{"formula": "kaliochalcite (KH3Cu2S2O10)", "case": "V_{O}^0 center (site 3 of 4), 36 atoms per supercell", "xc": "r²SCAN+D3(BJ)", "total spin moment per cell [Bohr magnetons]": 4, "maximum local spin moment [Bohr magnetons]": 0.716}
{"formula": "KNaMg2Bi2", "sg": "P4mm", "case": "Ge_{Bi} center (site 1 of 2), 1 in every 8 substituted", "xc": "AM05", "remark": "doubtful", "total spin moment per cell [Bohr magnetons]": 0.267, "maximum local spin moment [Bohr magnetons]": 0.072}
{"formula": "L12 PdCu3", "sg": "Pm-3m", "case": "Ru substituting for Cu, 1 in 24", "xc": "r²SCAN-L", "remark": "doubtful", "total spin moment per cell [Bohr magnetons]": 0.000}
{"formula": "KGdTe2", "sg": "R-3m", "case": "V_{Gd}^0 center, 28 atoms per supercell", "xc": "HSE06", "total spin moment per cell [Bohr magnetons]": 39, "maximum local spin moment [Bohr magnetons]": 6.895}
{"formula": "KCr5Se8", "sg": "C2/m", "case": "Se_{i}^0 center, 28 atoms per supercell", "xc": "optPBE-vdW", "total spin moment per cell [Bohr magnetons]": 30, "maximum local spin moment [Bohr magnetons]": 3.024}
{"formula": "FeGa5", "sg": "I4/mcm", "case": "Zn_{Ga} center (2-fold site), 1 in every 20 substituted", "xc": "HSE12s", "remark": "doubtful", "total spin moment per cell [Bohr magnetons]": 10.88}
{"formula": "Zr2TiSiO8", "sg": "Cmm2", "case": "Nb_{Ti} center, 1 in every 4 substituted", "xc": "r²SCAN+D3(BJ)-ATM", "total spin moment per cell [Bohr magnetons]": 1, "maximum local spin moment [Bohr magnetons]": 0.420}
{"formula": "monoclinic aluminum niobate", "case": "Hf_{Nb} center, 1 in every 6 substituted", "xc": "TASK", "total spin moment per cell [Bohr magnetons]": 1.002, "maximum local spin moment [Bohr magnetons]": 0.648}